An O atom (bonded to 3 In and 1 Zn; 2.75 Å from the defect) at an O vacancy holding one H (charge +1; as H on metal; the missing O was bonded to 1 In, 1 Ga and 1 Zn; nearest metals Ga at 1.8 Å, Zn at 2.0 Å, In at 2.2 Å, In at 3.3 Å and In at 3.7 Å) in amorphous In-Ga-Zn-O (In:Ga:Zn = 10:1:1) was studied in DFT-r2SCAN (remark: such values missed their lab check; a learned potential made the glass; the structure isn't a minimum in HSE06; the sign means little, as η is near 1), where its quadrupole coupling C_Q of ¹⁷O equals 1.98 MHz and its field-gradient asymmetry η equals 0.92.